At the GGA-PBEsol level, a (100) film of AlBaGaTe4 (thickness: approx. 8 Å, indexing: ordered cell, substitution: S for outermost Te) shows a calculated smallest valence-to-conduction band gap at the same k-point of 2.235 eV.

According to HSE06 hybrid DFT, the (100) surface of AgAlO2 (Pna21) (10.7 Å film) has a calculated smallest valence-to-conduction band gap at the same k-point of 2.471 eV.

According to HSE06 hybrid DFT, Ge2SSb4Te7 (No. 6) has a calculated smallest valence-to-conduction band gap at the same k-point of 0.524 eV.

At the HSE12 level, the (11-20) surface of Na4AgCl5 (R-3m) (4.0 Å film) shows a calculated smallest valence-to-conduction band gap at the same k-point of 4.806 eV.

According to HSE06 hybrid DFT, Au2CsP (No. 63) has a calculated smallest valence-to-conduction band gap at the same k-point of 1.669 eV.

At the vdW-DF3-opt2 level, CdKSnTe4Tl (No. 23) shows a calculated smallest valence-to-conduction band gap at the same k-point of 1.174 eV.

According to DFT-LDA, the (100) surface plane of AsSbSr3 (No. 59) (film 9.5 angstroms in thickness) has a calculated smallest valence-to-conduction band gap at the same k-point of 0.477 eV.

At the HSE06 hybrid DFT level, the (11-20) surface plane of Cd4STe4Zn (No. 160) (film 8.9 angstroms in thickness) shows a calculated smallest valence-to-conduction band gap at the same k-point of 2.236 eV.

At the sX-LDA level, the (11-20) surface plane of B2PSb (No. 160) (film 6.9 angstroms in thickness) shows a calculated smallest valence-to-conduction band gap at the same k-point of 1.113 eV.

According to HSE06 hybrid DFT, the (10-10) surface of Cs2PtF6 (P-3m1) (10.7 Å film) has a calculated smallest valence-to-conduction band gap at the same k-point of 4.966 eV.

According to HSE06 hybrid DFT, the (100) surface plane of Cl4CsCu2Tl (No. 23) (film 7.4 angstroms in thickness) has a calculated smallest valence-to-conduction band gap at the same k-point of 4.651 eV.

According to HISS, the (11-20) surface plane of O6SbTeTl (No. 149) (film 5.3 angstroms in thickness) has a calculated smallest valence-to-conduction band gap at the same k-point of 4.029 eV.

According to TASK, the (100) surface plane of CdMgS3Zn (No. 44) (film 7.9 angstroms in thickness) has a calculated smallest valence-to-conduction band gap at the same k-point of 3.762 eV.

According to HSEsol, the (100) surface of GaAl4AsSb4 (Imm2) (4.3 Å film) has a calculated smallest valence-to-conduction band gap at the same k-point of 2.092 eV.

According to GGA-PBEsol, the (001) surface of In2S2Se (C2/c) (14.9 Å film) has a calculated smallest valence-to-conduction band gap at the same k-point of 0.839 eV.

At the SCAN+rVV10 level, HfPt2S3Se3 (Cm) shows a calculated smallest valence-to-conduction band gap at the same k-point of 1.197 eV.

At the BLYP level, the (10-10) surface plane of NaPRb2 (No. 194) (film 13.7 angstroms in thickness) (remark: doubtful: the gap is so narrow that the bands may be crossed or inverted) shows a calculated smallest valence-to-conduction band gap at the same k-point of 0.120 eV.

According to HSE06 hybrid DFT, Sn2HfSiO6 (R3) has a calculated smallest valence-to-conduction band gap at the same k-point of 4.183 eV.

According to HSE06 hybrid DFT, Cd3S3Te2Zn2 (No. 8) has a calculated smallest valence-to-conduction band gap at the same k-point of 1.462 eV.

According to MS-B86bl, the (110) surface plane of Cd2OS (No. 36) (film 10.5 angstroms in thickness) (remark: doubtful: the cells may differ in a second way, such as a distortion that only some of them made, so their differences needn't come from the stated change) has a calculated smallest valence-to-conduction band gap at the same k-point of 0.956 eV.

According to revTPSS, the (001) surface plane of GeO4Si (No. 113) (film 11.2 angstroms in thickness) has a calculated smallest valence-to-conduction band gap at the same k-point of 1.273 eV.

At the HSE12s+SOC level, the (100) surface plane of CuLuO3 (No. 62) (film 6.1 angstroms in thickness) shows a calculated smallest valence-to-conduction band gap at the same k-point of 2.264 eV.

According to DFT-LDA, the (11-20) surface plane of Ca4MgTe5 (No. 166) (film 4.4 angstroms in thickness) has a calculated smallest valence-to-conduction band gap at the same k-point of 2.091 eV.

According to HSE06 hybrid DFT, the (100) surface plane of BeTe3Zn2 (No. 44) (film 4.2 angstroms in thickness) has a calculated smallest valence-to-conduction band gap at the same k-point of 3.340 eV.

According to HSE06 hybrid DFT, the (10-10) surface plane of ClFr2H (No. 166) (film 8.2 angstroms in thickness) has a calculated smallest valence-to-conduction band gap at the same k-point of 2.620 eV.

At the HISS level, a sheet of Sb2Te3 (No. 164) (2 ML) shows a calculated smallest valence-to-conduction band gap at the same k-point of 0.984 eV.

At the HSE06 hybrid DFT level, a sheet of ClI2InPb (No. 63) (1-layer slab) shows a calculated smallest valence-to-conduction band gap at the same k-point of 3.179 eV.

At the HSE06+D3(BJ) level, a sheet of Bi2O2BrI (P4mm) (1 layer) shows a calculated smallest valence-to-conduction band gap at the same k-point of 2.911 eV and a hole effective mass (harmonic mean over directions) of 0.427 m₀.

At the GGA-PBEsol level, the (110) surface of SrPtO3 (Cmcm) (12.2 Å film) (remark: doubtful: the gap is so narrow that the bands may be crossed or inverted) shows a calculated smallest valence-to-conduction band gap at the same k-point of 0.173 eV.

At the HSE06+D3(BJ) level, a sheet of ScSe3Si (No. 148) (4 ML) shows a calculated smallest valence-to-conduction band gap at the same k-point of 2.169 eV and a hole effective mass (harmonic mean over directions) of 3.586 m₀.

According to GGA-PBEsol, the (100) surface of Cs3H2F (I4/mmm) (10.8 Å film) has a calculated smallest valence-to-conduction band gap at the same k-point of 1.932 eV.

At the HSE12 level, the (010) surface plane of AlO6ScY2 (No. 14) (film 11.1 angstroms in thickness) shows a calculated smallest valence-to-conduction band gap at the same k-point of 5.429 eV.